compound	symmetry	case	experiment	theory	result
Al2InGaO6	R3	neutral O vacancy (3-fold site), 40-atom cell	-	LAK	calculated max. energy gap near EF 2.986 eV; calculated energy gap between occupied and unoccupied states 2.986 eV
potassium wolframate	P1̄	Mo(W) defect, 1 in every 4 substituted	-	GGA-PBEsol	calculated max. energy gap near EF 4.484 eV; calculated energy gap between occupied and unoccupied states 4.484 eV
ordered Hf₀.₇₅Ti₀.₂₅S₁.₂₅Se₀.₇₅	P3m1	Bi(Ti) defect, 1 in every 4 substituted	-	vdW-DF2	calculated max. energy gap near EF 0.388 eV; calculated energy gap between occupied and unoccupied states 0.000 eV
Th₂N₂Se	I4/mmm	V(Se)⁰ defect, supercell of 25 atoms	-	r²SCAN+D3(BJ)-ATM	calculated max. energy gap near EF 1.454 eV; calculated energy gap between occupied and unoccupied states 0.648 eV
ordered Sc₀.₅In₀.₁₂₅Al₀.₂₅Ga₀.₁₂₅N	P2/m	-	-	r2SCAN meta-GGA	calculated max. energy gap near EF 1.295 eV; calculated energy gap between occupied and unoccupied states 1.295 eV
ordered Mg₀.₅Cd₀.₅Se₀.₂₅Te₀.₇₅	C2	Bi(Cd) defect, 1 in every 8 substituted	-	GGA-PBE	calculated max. energy gap near EF 0.780 eV; calculated energy gap between occupied and unoccupied states 0.079 eV
ordered AlP₀.₇₅As₀.₂₅	I4̄2m	C(As) defect, -0.5% biaxial strain in the (001) plane, 1/4 doping	-	GGA-PBEsol	calculated max. energy gap near EF 1.159 eV; calculated energy gap between occupied and unoccupied states 0.000 eV
baddeleyite-type titania	-	Hf(Ti) defect, 1 in every 8 substituted	undoped TiO2 (anatase, I41/amd): band gap 3.2 eV (bulk value)	GGA-PBEsol	calculated max. energy gap near EF 2.336 eV; calculated energy gap between occupied and unoccupied states 2.336 eV
ordered Ga₀.₂₅Al₀.₇₅P₀.₅As₀.₅	P1	Ge(Al) defect (next to 1 As and 3 P), 1 in every 12 substituted	-	GGA-PBEsol	calculated max. energy gap near EF 1.258 eV; calculated energy gap between occupied and unoccupied states 0.000 eV
Mg₂AsCl	P3m1	Se(Cl) defect, ε_biaxial = -1.2%, strain plane (0001) in the ordered-cell basis, doping level 1/9	-	LAK	calculated max. energy gap near EF 1.983 eV; calculated energy gap between occupied and unoccupied states 0.000 eV
Ca₃PbF₈	Pm3̄m	S(F) defect, 1 in every 16 substituted	-	HSE06@PBE	calculated max. energy gap near EF 3.808 eV; calculated energy gap between occupied and unoccupied states 1.423 eV; net spin magnetization integrated over the cell 1 Bohr magnetons; highest spin magnetic moment among all atomic sites 0.288 Bohr magnetons
Ge₃SSeTe	P3m1	Te(Se)⁰ defect, supercell of 24 atoms	-	HSE06@PBE	calculated max. energy gap near EF 0.339 eV; calculated energy gap between occupied and unoccupied states 0.339 eV
ordered Sn₀.₂Si₀.₈C	R3m	-	-	HSE06 hybrid DFT	calculated max. energy gap near EF 1.850 eV; calculated energy gap between occupied and unoccupied states 1.850 eV
4H-carborundum	-	B(C) defect (site 1 of 2), -1.6% biaxial strain in the (0001) plane, 1/16 doping	undoped SiC (4H, P63mc): band gap 3.3 eV	WC	calculated max. energy gap near EF 1.237 eV; calculated energy gap between occupied and unoccupied states 0.000 eV
ordered YSc₀.₅Al₀.₅N₂	R3̄m	C(N) defect (next to 3 Al and 3 Y), 1 in every 16 substituted	-	B3LYP	calculated max. energy gap near EF 1.210 eV; calculated energy gap between occupied and unoccupied states 1.210 eV; net spin magnetization integrated over the cell 1 Bohr magnetons; highest spin magnetic moment among all atomic sites 0.431 Bohr magnetons
Sb4Se3Te3	Pm	-	Sb2Se1.5Te1.5 (alloy): optical gap 0.09 eV (optical properties)	HSE06@PBE	calculated max. energy gap near EF 0.583 eV; calculated energy gap between occupied and unoccupied states 0.583 eV